First-principles data

Nb₂CP MAX phase was studied in linear response in PBEsol, where its total EPC strength equals 0.39. SnCuLu (P6₃mc, No. 186) was studied in linear response in PBEsol, where its total EPC strength equals 0.08. Within linear response in PBEsol, PtNb₅Hf₂ (P4/mmm, No. 123) is found to have a total EPC strength of 0.81. Hf₃ScCN₃ (Pm3̄m, No. 221) was studied in linear response in PBEsol, where its total EPC strength equals 0.40. MoH₂ (Fm3̄m, No. 225) was studied in linear response in PBEsol, where its total EPC strength equals 0.86. Ti2CBr2 (P-3m1) was studied in linear response in PBEsol, where its total EPC strength equals 0.12. IrThP (P3m1, No. 156) was studied in linear response in PBEsol, where its total EPC strength equals 0.50. NbS (P-6m2) was studied in linear response in PBEsol, where its total EPC strength equals 0.56. RaAu (Pm-3m) was studied in linear response in PBEsol, where its total EPC strength equals 0.60. Within linear response in PBEsol, BaSn (Cmcm) is found to have a total EPC strength of 0.19. BiPtTe (P213) was studied in linear response in PBEsol, where its total EPC strength equals 0.55. Within linear response in PBEsol, HfGeSe (P4/nmm, No. 129) is found to have a total EPC strength of 0.14. Within linear response in PBEsol, LiPdH (P4/mmm) is found to have a total EPC strength of 0.26. Within linear response in r²SCAN, Rh₃NaB₂ (P6/mmm, No. 191) is found to have a total EPC strength of 0.35. Rh₂S (Fm3̄m, No. 225) was studied in linear response in PBEsol, where its total EPC strength equals 0.99. Within linear response in PBEsol, LaAcTe (I4/mmm) is found to have a total EPC strength of 0.80.